Compound  Symmetry  Method  Real part of the relative permittivity at 633 nm  Imaginary dielectric function ε_2(633 nm)
Ti2CrIr  P4/mmm, #123  r2SCAN meta-GGA  9.6  27
FeNiRh4Ga2  P4/mmm, #123  r2SCAN meta-GGA  3.7  31
La3Pt2Sn4  C2/m, #12  r2SCAN meta-GGA  3.1  19
Ni3Sb2Se2  C2/m, #12  r2SCAN meta-GGA  -1.0  19
Ti3Nb3GeSi2  P-62m, #189  r2SCAN meta-GGA  -3.7  30
RbKHgZnAs2  P3m1  r²SCAN+rVV10  8.9  3.6
TaVSi  P-62m  r2SCAN meta-GGA  5.6  34
Fe3RhPd2  Cmmm, #65  r2SCAN meta-GGA  -1.6  28
TaIr2  C2/m, #12  r2SCAN meta-GGA  14  30
CaScPd  P4/nmm  r2SCAN meta-GGA  -7.0  13
Zr3Ru2Au  P4/mmm  r2SCAN meta-GGA  -0.12  20
ScPt  Cmcm, #63  r2SCAN meta-GGA  3.4  18
Hf3SnN2  P6_3/mmc, #194  r2SCAN meta-GGA  -7.1  29
La8O5N3  R-3m  r2SCAN meta-GGA  -2.7  0.57
Ag6ZnGa8  R-3, #148  r2SCAN meta-GGA  -19  30
SrPt2In2  I4/mmm, #139  r2SCAN meta-GGA  -6.6  9.0